First-principles data

Compound; System; Functional; Remark; Result
P42/nmc ZrO2 containing 6.25 cation% La, 6.25 cation% Ga and compensating vacancies on 3.12% of O sites; no applied stress, one SQS realization with cell contents Zr28La2Ga2O62; r2SCAN+rVV10; -; "effective coordination number (ECN) of La 7.9; average bond distance of La to its bonded neighbors 2.440 Å; effective coordination number (ECN) of Zr 6.6; average bond distance of Zr to its bonded neighbors 2.148 Å; effective coordination number (ECN) of Ga 4.0; average bond distance of Ga to its bonded neighbors 1.879 Å"
La/Al co-doped SrTiO3 perovskite (3 La replacing Sr and 3 Al replacing Ti per 8 f.u.); single SQS, zero stress, space group P1; r2SCAN+rVV10; not checked against measurements; "ECN of La 10.9; largest deviation of La from its ideal lattice site 0.14 Å; average length of the bonds to titanium 1.945 Å; shortest Ti–ligand distance 1.901 Å; ECN of Ti 6; largest deviation of Ti from its ideal lattice site 0.05 Å"
Pca2₁ HfO2 with La on 12.5% and Ta on 12.5% of the cation sites; no applied stress, one SQS realization with cell contents Hf24La4Ta4O64; r2SCAN+rVV10; the polar phase is strongly distorted; "effective coordination number (ECN) of La 7.1; average bond distance of La to its bonded neighbors 2.396 Å; effective coordination number (ECN) of Hf 6.4; average bond distance of Hf to its bonded neighbors 2.128 Å; effective coordination number (ECN) of Ta 5.6; average bond distance of Ta to its bonded neighbors 1.981 Å"
SrTiO3–LaScO3 perovskite superlattice with (111) orientation; bilayer period of 3 + 1 cation planes, mechanically free, symmetry P1; r2SCAN+rVV10; "not checked against measurements; its symmetry isn't settled"; "ECN of La 8.6; largest deviation of La from its ideal lattice site 0.14 Å; average length of the bonds to titanium 1.953 Å; shortest Ti–ligand distance 1.880 Å; ECN of Ti 5.8; largest deviation of Ti from its ideal lattice site 0.09 Å"
monoclinic P21/c HfO2 with 6.25% La substitution on the cation sublattice and, on the O sublattice, 1.56% charge-compensating plus 3.12% uncompensated vacancies; no applied stress, one SQS realization with cell contents Hf30La2O61; r2SCAN+rVV10; -; "effective coordination number (ECN) of La 5.4; average bond distance of La to its bonded neighbors 2.419 Å; effective coordination number (ECN) of Hf 6.5; average bond distance of Hf to its bonded neighbors 2.124 Å; effective coordination number (ECN) of O 3.3; average bond distance of O to its bonded neighbors 2.129 Å"
La-doped polar orthorhombic Hf0.5Zr0.5O2 (Pca2₁) with La on 6.25% of cation sites and charge-compensating vacancies on 1.56% of O sites; (111)-oriented film at 0% biaxial strain, single Hf15Zr15La2O63 special quasirandom structure; r2SCAN+rVV10; -; "effective coordination number (ECN) of La 6.5; average bond distance of La to its bonded neighbors 2.394 Å; effective coordination number (ECN) of Hf 6.7; average bond distance of Hf to its bonded neighbors 2.133 Å; effective coordination number (ECN) of Zr 6.5; average bond distance of Zr to its bonded neighbors 2.141 Å"
P42/nmc HfO2 containing 6.25 cation% La, 6.25 cation% Gd and compensating vacancies on 3.12% of O sites; no applied stress, one SQS realization with cell contents Hf28La2Gd2O62; r2SCAN+rVV10; the tetragonal cell is distorted, and is tetragonal only on average; "effective coordination number (ECN) of La 7.7; average bond distance of La to its bonded neighbors 2.440 Å; effective coordination number (ECN) of Hf 6.7; average bond distance of Hf to its bonded neighbors 2.138 Å; effective coordination number (ECN) of Gd 7.0; average bond distance of Gd to its bonded neighbors 2.336 Å"
La-doped, O-deficient tetragonal ZrO2 (P42/nmc) with La on 6.25% of cation sites and compensating vacancies on 1.56% of O sites; polar-phase (111) in-plane lattice, ε∥ = -2%, this phase in its lowest-energy epitaxial orientation, single quasirandom Zr30La2O63 supercell; r2SCAN+rVV10; -; "effective coordination number (ECN) of La 7.1; average bond distance of La to its bonded neighbors 2.417 Å; effective coordination number (ECN) of Zr 6.5; average bond distance of Zr to its bonded neighbors 2.146 Å; effective coordination number (ECN) of O 3.3; average bond distance of O to its bonded neighbors 2.154 Å"